Calculated properties

HSE06 hybrid DFT predicts that Co3 F12 Pb2 V1 [No. 146] has a maximum magnetic moment on an individual atom of 2.64 Bohr magnetons, a μ_0M_s of 0.00 T and an energetic preference for ferromagnetism over the lowest-lying alternative ordering of -17 meV per magnetic atom.
r2SCAN meta-GGA gives the (11-20) face of Ag2 O4 V1 [No. 166] (remark: perhaps lowered by a distortion) a surface energy of 0.51 J m-2.